crystal & symmetry & system & theory & remark & isotropic hf interaction constant a of ⁶⁹Ga [MHz] & anisotropic part (A∥ − a_iso)/2 of the ⁶⁹Ga hyperfine interaction [MHz] \\
\hline
wurtzite GaN & #186 & Ga-site Mg next to Ga-site Fe, charge 0, spin 2, about Cs symmetry, nucleus: Ga with 4 N at 1.94 to 1.96 Å, 3.21 Å from the atom with the most spin, mean of 2 alike & r2SCAN on HSE06 geometries & the isotropic part lacks core polarization; in a test radical the isotropic part was over 25% off the all-electron value & 11.3 & 1.48 \\
β-Ga2O3 & C2/m & Cl on O's site next to Fe on Ga's site, charge +1, spin 5/2, on the O site with 3 Ga at a mean 1.91 Å and the Ga site with 6 O at a mean 2.00 Å, about C1 symmetry, nucleus: Ga with 4 O at 1.83 to 1.86 Å, 3.38 Å from the atom with the most spin & DFT-HSE06 & the isotropic part lacks core polarization & 6.33 & 0.84 \\